Formula; Symmetry; lab value; Theory; Formation energy [eV per atom]
Co4LiSi8; #221; -; r²SCAN; -0.4
CoC4; #12; -; r2SCAN+rVV10; 0.5
InBa3N3; #129; -; r²SCAN; -0.6
TiMgLuH7; #156; -; r2SCAN+rVV10; -0.5
hexagonal Nb5Si3; -; Nb5Si3 (I4/mcm): formation enthalpy = -485.3 kJ/mol (298 K); r²SCAN; -0.6
Fe2O9P2; #15; -; r2SCAN+U; -1.9
Mg2MnAl2V3O19P4HF; #1; -; r2SCAN+U; -2.6
TiY8B12CO2; #164; -; r²SCAN; -1.1